Calculated properties

Task: estimate the r²SCAN result for an In atom (neighbours O at 2.02, 2.07, 2.11 and 2.17 Å; nearest metal Zn at 3.25 Å; 4.5 Å from the defect) at an O vacancy (charge +1; the missing O was bonded to 1 Ga and 3 Zn; nearest metals Ga at 1.8 Å, Zn at 2.5 Å, Zn at 2.5 Å, Zn at 2.7 Å and Zn at 3.7 Å) in amorphous InGaZnO4 with a low mass density of 5.24 g cm⁻³ (remark: not checked against measurements; a learned potential made the glass; this method's Ga and In couplings were 30 to 70% too small in two measured radicals; the isotropic part lacks core polarization; this form is never the stable one in HSE06).
Answer: a_iso(¹¹⁵In) 60.8 MHz, ¹¹⁵In A-tensor principal value (smallest by absolute value) 59.6 MHz, middle eigenvalue of the In-115 hyperfine matrix (ordered by magnitude) 59.9 MHz and principal ¹¹⁵In hyperfine coupling constant of greatest magnitude 62.8 MHz

Q: What does r²SCAN give for an In atom (neighbours O at 2.05, 2.10, 2.13, 2.16, 2.28 and 2.51 Å; nearest metal Ga at 2.81 Å; 4.12 Å from the defect) at interstitial H (charge 0; as unbonded H; nearest metals Zn at 2.3 Å, Ga at 2.5 Å, Zn at 2.7 Å, Ga at 2.7 Å and In at 2.7 Å) in amorphous In-Ga-Zn-O (In:Ga:Zn = 1:2:1) (remark: a learned potential made the glass; this method's Ga and In couplings were 30 to 70% too small in two measured radicals; the isotropic part lacks core polarization; this form is never the stable one in HSE06)?
A: The a_iso(¹¹⁵In) is 143 MHz, the ¹¹⁵In A-tensor principal value (smallest by absolute value) is 134 MHz, the middle eigenvalue of the In-115 hyperfine matrix (ordered by magnitude) is 134 MHz and the principal ¹¹⁵In hyperfine coupling constant of greatest magnitude is 160 MHz.